When the gas-phase protolysis Ru(C2H5)Cp(CO)2 + HBr → RuCpBr(CO)2 + C2H6 is calculated with ωB97X-D3(BJ), the Ru-Br bond length in the first product (bond formed by the reaction) is 2.50 Å, the Mayer's bond order for the new ruthenium-bromine bond in the first-listed product is 0.89, the Hirshfeld stockholder charge on the first product's ruthenium atom is 0.31 e, the H–C internuclear separation for the new bond in the second-listed product is 1.10 Å and the Mayer bond order of the new H-C bond in the second product is 0.98.